First-principles data

formula, system, theory, remark, result
"vacant O site with 2 N occupying 2 adjacent O sites, near the amorphous Al2O3/amorphous InGaZn4O7 interface", "in the amorphous Al2O3, 0.1 Å away from interface 1", HISS, one site in one model; the defect moves or rebonds away from this site; includes a wider rearrangement of the stack; the same calculation in HSE06 missed its lab check, "trap energy ET − EV for the +4/+3 transition, with respect to the a-InGaZn4O7 valence band 1.87 eV; trap energy ET − EV for the +3/0 transition, with respect to the a-InGaZn4O7 valence band 2.47 eV"
O-deficient site (V_O) with added N close to the a-HfO2/a-InGaZn4O7 interface, "in the amorphous InGaZn4O7, 6.7 Å away from interface 1", r²SCAN, one site in one model; the glass itself may hold the carrier; includes a wider rearrangement of the stack; the same calculation in HSE06 missed its lab check, "trap energy ET − EV for the +3/+2 transition, with respect to the a-InGaZn4O7 valence band 0.30 eV; trap energy ET − EV for the +2/+1 transition, with respect to the a-InGaZn4O7 valence band 0.77 eV; trap energy ET − EV for the +2/0 transition, with respect to the a-InGaZn4O7 valence band 0.74 eV; trap energy ET − EV for the +1/-1 transition, with respect to the a-InGaZn4O7 valence band 0.73 eV"